We ran r2SCAN on CsKPdC$_2$ (P3m1, no. 156) and found that its m$_e$* is 0.53 m₀. When ordered Na$_{0.75}$Li$_{0.25}$Cl$_{0.75}$Br$_{0.25}$ (P4/mmm, no. 123) is calculated with LDA (VWN), the m$_e$* is 0.37 m₀. When Zr$_2$N$_2$O (I4/mmm, no. 139) is calculated with OFR2 (remark: doubtful), the m$_e$* is 0.35 m₀. When ordered Cs$_{0.25}$K$_{0.25}$Rb$_{0.5}$MgSb (I4mm, no. 107) is calculated with r2SCAN, the m$_e$* is 0.30 m₀. We ran PBEsol on ordered Ag$_2$AuTa$_{0.5}$Nb$_{0.5}$Se$_{1.5}$S$_{2.5}$ (Pm, no. 6) and found that its m$_e$* is 0.36 m₀. We ran HSE06 on ordered ZnS$_{0.25}$Se$_{0.25}$Te$_{0.5}$ (I$\bar{4}$2m, no. 121) and found that its m$_e$* is 0.15 m₀. When ordered KNaSe$_{0.5}$Te$_{0.5}$ (P4mm, no. 99) is calculated with PBEsol, the m$_e$* is 0.23 m₀. We ran optPBE-vdW on ordered Mg$_{0.5}$Cd$_{0.25}$Zn$_{0.25}$O (P$\bar{4}$m2, no. 115) and found that its m$_e$* is 0.26 m₀.